Calculated properties

When the (11-20) surface of In5P2AsSb2 in R3m (4.4 Å film) is calculated with WC (remark: doubtful: it includes the strain energy of another functional's geometry), the surface energy is 0.4 J/m². We ran PET-OMat-S (machine-learned potential) on rock salt VC(001) in Fm-3m (t_film = 4.1 Å) and found that its surface energy is 1.3 J/m². In experiments on VC (Fm-3m), the mean surface energy is 1.35 J/m². We ran r²SCAN on orthorhombic TiNiSi(001) (t_film = 10.4 Å) and found that its surface energy is 2.8 J/m². We ran SevenNet-0 (machine-learned potential) on W2MoSi6(001) in Fmmm (t_film = 6.8 Å) and found that its surface energy is 1.4 J/m².